Al3 Cu3 Nb1 Ni3 Ti2 (space group Imm2, no. 44), 10 GPa; r²SCAN; average DOS within approximately ±0.4 eV of the Fermi level 0.329 states/eV per atom
ordered Cd0.375Hg0.25Zn0.375S (space group P3m1, no. 156), -0.5% uniaxial strain parallel to [0001]; GGA-PBEsol; conduction-band effective mass 0.09 m0
MoO2 (space group C2/m); GGA-PBEsol; average DOS within approximately ±0.2 eV of the Fermi level 0.481 states/eV per atom; spin polarisation in the vicinity of the Fermi level 9.07 %; maximum site-projected spin moment 1.803 Bohr magnetons; relative total energy (Pa-3 phase taken as zero) -4.45 meV per atom
Cs2 F12 Fe3 Zr1 (space group C2/m, no. 12); PBE+U; length of lattice vector a 13.13 Å; b lattice parameter 7.603 Å; lattice constant c 7.935 Å; interaxial angle β in the conventional cell 123.5 degrees
ordered Ir2Si0.5Ge0.5 (space group Pmn21, no. 31); PET-OMat-S (machine-learned potential); volume 14.2 Å³/atom
B2SbAs (space group Cm), Cm order with 56% unlike pairs; GGA-PBEsol; energy measured from that of the Cm ordering with an unlike-pair fraction of 44% -10.12 meV per atom
Ag1 Al4 Cu1 Ni6 (space group I4/mmm, no. 139); HSEsol; calculated bandgap 0.00 eV
Cu2 Ga2 Hg1 S5 (space group Cm, no. 8); MACE-MPA-0 (machine-learned potential); lowest ω_opt(Γ) (< 0 if imaginary) 31.02 1/cm
Ag1 Al1 Ge2 La1 (space group I-4m2, no. 119); r²SCAN; density 6.694 g/cm^3; mean nearest-neighbour distance 2.764 Å; length of lattice vector a 4.208 Å; lattice constant c 11.74 Å; average Ge-site bond length (5 nearest neighbors) 2.651 Å
CdI2-type HfSe2, under uniaxial strain of +3% in the [0001] direction, other dimensions fixed; DFT-LDA; strain energy Es 1.933 meV per atom; uniaxial stress (tension positive) 1.147 GPa
Ca2HgO3 (space group P-3m1); LDA+U; calculated minimum direct band gap 1.561 eV
CaPbMo2O8 (space group I-4); r²SCAN; volume 14.0 Å³/atom